DFT results

Formula; Symmetry; Theory; Remark; Magnetic moment per atom [μB/atom]
BeAl2C2; P-3m1; r2SCAN meta-GGA; -; 0.00
MgTiNi2Sb2; R3m; DFT (PBE); -; 0.00
barium europium zinc oxide (BaEu2ZnO5); Immm; r2SCAN meta-GGA; -; 1.33
BrCs2I5Pd; Fmm2; r²SCAN+rVV10; -; 0.00
lithium cadmium oxide (Li2CdO2); P-3m1; r²SCAN+rVV10; -; 0.00
Mg-Ni compound MgNi2; Fd-3m; r2SCAN meta-GGA; the magnetic order is undecided; 0.19
cesium sodium thorium fluoride (CsNaThF6); F-43m; HSE06 hybrid DFT; -; 0.00
Sr2MnAlO5; Ima2; r2SCAN meta-GGA; -; 0.00
scandium iridium silicide (ScIr2Si2); P21/c; r2SCAN meta-GGA; -; 0.00
chromium titanium vanadium nitride (CrTiV3N5); Imm2; DFT (PBE); -; 0.00
tantalum cobalt carbide (Ta2CoC); P63/mmc; r2SCAN meta-GGA; -; 0.00
calcium iron germanide (CaFe2Ge2); C2/m; DFT (PBE); -; 0.00
sodium cadmium selenide (Na2CdSe2); C2/c; HSE06 hybrid DFT; -; 0.00
zinc cobalt titanium nitride (ZnCo2Ti3N3); P4/mmm; r2SCAN meta-GGA; -; 0.00
lithium chromium fluoride (LiCrF5); C2/c; r²SCAN+U; -; 0.00
barium cobalt oxide (BaCo2O4); Ima2; PBE+U; -; 0.00
Li3Mg2OsO6; Fddd; r2SCAN meta-GGA; -; 0.00
B2FeO4; Pc; r²SCAN+U; -; 0.00
manganese vanadium fluoride (Mn2VF6); P42/mnm; r²SCAN+U+rVV10; -; 0.00
Y-Th-Mg compound YTh2Mg3; P-3m1; r2SCAN meta-GGA; -; 0.00
quadruple perovskite Cu3NaO12Ru4; -; r2SCAN meta-GGA; -; 0.30
Sc6Sn2B3; I4/mmm; r2SCAN meta-GGA; -; 0.00
Cs2KOsO5F; P4mm; r2SCAN meta-GGA; -; 0.00
copper molybdenum oxide (CuMo2O7); P-1; r2SCAN meta-GGA; -; 0.00
manganese nickel carbide (Mn3NiC); P-4m2; DFT (PBE); -; 0.00
strontium platinum germanide (SrPt2Ge); Cmcm; DFT (PBE); -; 0.00
Ba3Ge2O7; C2; HSE06 hybrid DFT; -; 0.00
GdNaS4Si; Pnma; r2SCAN meta-GGA; the magnetic order is undecided; 1.00
sodium thallium vanadium selenide (NaTl2VSe4); I-42m; r²SCAN+rVV10; -; 0.00
barium phosphide (Ba3P4); Fdd2; r²SCAN+rVV10; -; 0.00
zirconium cobalt silicide (Zr3CoSi3); C2/m; r2SCAN meta-GGA; -; 0.00
potassium arsenide (K3As); P63/mmc; r2SCAN meta-GGA; -; 0.00